{"compound": "PbAt2", "space_group": "#186", "system": "freestanding sheet, 4L", "method": "r²SCAN+rVV10", "mean distance to the closest neighbouring atom [Å]": 3.313, "thickness between the outermost atoms [Å]": 25.76, "average interlayer spacing [Å]": 7.271}
{"compound": "Heusler GaFe2Ti", "system": "(110)-oriented surface, 4.1 Å slab", "method": "r2SCAN", "mean distance to the closest neighbouring atom [Å]": 2.419, "film thickness (nucleus to nucleus) [Å]": 2.643, "shortest interatomic distance [Å]": 2.401}
{"compound": "TiSrN2", "space_group": "#129", "system": "(100)-oriented surface, 13.5 Å slab", "method": "HSE06", "mean distance to the closest neighbouring atom [Å]": 2.048, "film thickness (nucleus to nucleus) [Å]": 11.68, "shortest interatomic distance [Å]": 1.764}
{"compound": "RhHfSi", "system": "(100)-oriented film, thickness ≈ 13 Å, Nb substituted for the outermost Hf", "method": "PBEsol", "mean distance to the closest neighbouring atom [Å]": 2.488, "thickness between the outermost atoms [Å]": 12.00, "nearest-neighbor distance between a substituted site and the rest of the film [Å]": 2.503}
{"compound": "CuPd3Fe", "space_group": "#63", "system": "(100)-oriented surface, 3.9 Å slab", "method": "r2SCAN", "mean distance to the closest neighbouring atom [Å]": 2.512, "film thickness (nucleus to nucleus) [Å]": 2.167, "shortest interatomic distance [Å]": 2.452}
{"compound": "ScYCSe", "space_group": "#186", "system": "(11-20)-oriented surface, 9.0 Å slab", "method": "r2SCAN", "mean distance to the closest neighbouring atom [Å]": 2.358, "film thickness (nucleus to nucleus) [Å]": 8.323, "shortest interatomic distance [Å]": 2.143}
{"compound": "AlLa2Mg", "space_group": "#123", "system": "(110)-oriented surface, 5.3 Å slab", "method": "r2SCAN", "mean distance to the closest neighbouring atom [Å]": 3.173, "film thickness (nucleus to nucleus) [Å]": 3.119, "shortest interatomic distance [Å]": 3.119}
{"compound": "Ag2SiTe3", "space_group": "Cmc21", "system": "(010) surface, 7.6 Å film", "method": "HSE06", "mean distance to the closest neighbouring atom [Å]": 2.556, "film thickness (nucleus to nucleus) [Å]": 5.024, "shortest interatomic distance [Å]": 2.384}
{"compound": "Al3IrNb2", "space_group": "#194", "system": "(10-10)-oriented surface, 4.5 Å slab", "method": "r2SCAN", "mean distance to the closest neighbouring atom [Å]": 2.519, "film thickness (nucleus to nucleus) [Å]": 2.997, "shortest interatomic distance [Å]": 2.496}
{"compound": "Pd3La3Ge", "system": "(010)-oriented film, thickness ≈ 9 Å, indices referred to the ordered cell, Y substituted for the outermost La", "method": "PBEsol", "mean distance to the closest neighbouring atom [Å]": 2.724, "thickness between the outermost atoms [Å]": 6.897, "nearest-neighbor distance between a substituted site and the rest of the film [Å]": 2.904}
{"compound": "V2Sn2S3Se5", "space_group": "Cm", "system": "sheet, 2 layers", "method": "rVV10", "mean distance to the closest neighbouring atom [Å]": 2.536, "thickness between the outermost atoms [Å]": 9.482, "average interlayer spacing [Å]": 5.991}
{"compound": "MgYScAl", "space_group": "F-43m", "system": "(110) surface, 7.5 Å film", "method": "r2SCAN", "mean distance to the closest neighbouring atom [Å]": 3.039, "film thickness (nucleus to nucleus) [Å]": 5.639, "shortest interatomic distance [Å]": 2.995}
{"compound": "SnGa8", "space_group": "#139", "system": "(110)-oriented surface, 18.4 Å slab", "method": "r2SCAN", "mean distance to the closest neighbouring atom [Å]": 2.808, "film thickness (nucleus to nucleus) [Å]": 16.36, "shortest interatomic distance [Å]": 2.715}
{"compound": "Ga4CoRu2Sc", "space_group": "#166", "system": "(11-20)-oriented surface, 10.6 Å slab", "method": "r2SCAN", "mean distance to the closest neighbouring atom [Å]": 2.518, "film thickness (nucleus to nucleus) [Å]": 9.162, "shortest interatomic distance [Å]": 2.447}
{"compound": "NaIrS2", "space_group": "P-3m1", "system": "(11-20) surface, 7.3 Å film", "method": "r2SCAN", "mean distance to the closest neighbouring atom [Å]": 2.415, "film thickness (nucleus to nucleus) [Å]": 5.614, "shortest interatomic distance [Å]": 2.262}
{"compound": "NiCa2", "space_group": "#63", "system": "(001)-oriented surface, 6.0 Å slab", "method": "PBEsol", "mean distance to the closest neighbouring atom [Å]": 2.574, "film thickness (nucleus to nucleus) [Å]": 5.729, "shortest interatomic distance [Å]": 2.306}